Calculated properties

PtCoIr (space group I4mm), Mn substituting for Ir, site fraction 1/18 by PBEsol => mean density of states in a window of roughly ±0.4 eV centred on E_F 1.245 states/eV per atom, spin polarisation near the Fermi level 0.54 %, maximum spin magnetic moment on a single atom 2.994 Bohr magnetons
NiLaP (space group P63/mmc) by optB88-vdW => mean density of states in a window of roughly ±0.4 eV centred on E_F 0.592 states/eV per atom
Ni4Ca2PAs3 (space group C222), Sb substituting for As (4-fold site), site fraction 1/9 by vdW-DF2 => mean density of states in a window of roughly ±0.4 eV centred on E_F 0.661 states/eV per atom
Ba4Pd3Cu (space group Pmm2) by BEEF-vdW => mean density of states in a window of roughly ±0.4 eV centred on E_F 0.506 states/eV per atom
Sn7Cu4Ni2Sb (space group Pm) by SOGGA11 => mean density of states in a window of roughly ±0.4 eV centred on E_F 0.403 states/eV per atom
quadruple perovskite Mn4Cu3EuO12 by r2SCAN+SOC (remark: not the ground state) => mean density of states in a window of roughly ±0.4 eV centred on E_F 0.278 states/eV per atom, maximum spin magnetic moment on a single atom 6.003 Bohr magnetons, largest orbital moment magnitude on any atom 0.433 Bohr magnetons
MgHf2Zr (space group P4mm) by HSE12 => mean density of states in a window of roughly ±0.4 eV centred on E_F 0.695 states/eV per atom
Nb3WMn8 (space group P3m1), neutral Mn vacancy (site 3 of 4), 36-atom cell by PBEsol => mean density of states in a window of roughly ±0.4 eV centred on E_F 1.391 states/eV per atom
Zn3PdBa4 (space group Pmm2), Hg substituting for Zn (site 3 of 3), site fraction 1/12 by HSE06 => mean density of states in a window of roughly ±0.4 eV centred on E_F 0.708 states/eV per atom
CoRuY2Si2 (space group P-4m2), neutral Co-on-Y antisite defect, 24-atom supercell by HSEsol => mean density of states in a window of roughly ±0.4 eV centred on E_F 0.400 states/eV per atom, spin polarisation near the Fermi level -12.27 %, total magnetization of the cell 2.212 Bohr magnetons, maximum spin magnetic moment on a single atom 2.081 Bohr magnetons
CaPd4Ga2Al (space group R-3m), neutral Pd vacancy (14-fold site), 32-atom cell by rev-vdW-DF2 => mean density of states in a window of roughly ±0.4 eV centred on E_F 0.380 states/eV per atom
Ga3Fe4V (space group I4/mmm), neutral vacant Ga site (site 2 of 2), 32-atom supercell by v2-sregTM => mean density of states in a window of roughly ±0.4 eV centred on E_F 0.691 states/eV per atom, spin polarisation near the Fermi level -22.27 %, total magnetization of the cell 9.503 Bohr magnetons, maximum spin magnetic moment on a single atom 1.887 Bohr magnetons
Ti2VSi6 (space group C222), neutral V-on-Si antisite (next to 5 Si, 2 Ti and 3 V), 36-atom cell by r2SCAN+D3(BJ) => mean density of states in a window of roughly ±0.4 eV centred on E_F 0.398 states/eV per atom
MnYb2S4 (space group I41/amd) by PBEsol (remark: doubtful) => mean density of states in a window of roughly ±0.4 eV centred on E_F 0.009 states/eV per atom, spin polarisation near the Fermi level 72.61 %
Pt2Rh3Ru2 (space group C2/m) by PBEsol => mean density of states in a window of roughly ±0.4 eV centred on E_F 1.218 states/eV per atom, Hill shear modulus 174.7 GPa, aggregate Young's modulus Y (VRH) 440.9 GPa, ν_VRH 0.262, longitudinal sound velocity v_l (polycrystalline) 5.926 km/s, S-wave velocity of the polycrystalline material 3.366 km/s
CuYbSb (space group Cmc21), As substituting for Sb, site fraction 1/8 by PBEsol (remark: doubtful: the cells may differ in a second way, such as a distortion that only some of them made, so their differences needn't come from the stated change) => mean density of states in a window of roughly ±0.4 eV centred on E_F 4.257 states/eV per atom